First-principles data

Task: estimate the r²SCAN+D3(BJ) result for RuO4 (C2/c) (uniaxial strain ∥ [001]: +0.8%).
Answer: electron effective mass m* 2.41 m0

Q: What does PBE give for K2TaNbO6 (P4mm) (-1.6% (001) biaxial strain) (remark: doubtful)?
A: The electron effective mass m* is 0.43 m0.

Task: estimate the PBEsol result for HfPN3 (Amm2).
Answer: electron effective mass m* 0.52 m0

When unstrained AlAs (zincblende, F-43m) is measured, the electron mass is 0.35 m_e (X minimum).
Q: What does PBE give for zinc-blende AlAs (F-43m) (+0.8% biaxial strain in the (110) plane) (remark: doubtful)?
A: The electron effective mass m* is 0.33 m0.

Task: estimate the PBE result for ZrSiO4 (P4/nbm) (sheared by +1.5% between the [100] and [001] axes) (remark: doubtful).
Answer: electron effective mass m* 2.07 m0

Q: What does PBEsol give for W3MoO12 (P4mm) (under an applied pressure of 16 GPa) (remark: doubtful)?
A: The electron effective mass m* is 0.22 m0.

Task: estimate the LDA result for an atomically thin sheet of SnS2 (in-plane strain: +4%, biaxial).
Answer: electron effective mass m* 0.39 m0

Task: estimate the PBE result for cubic CaTiO3 (Pm-3m) (at 6 GPa).
Answer: electron effective mass m* 0.53 m0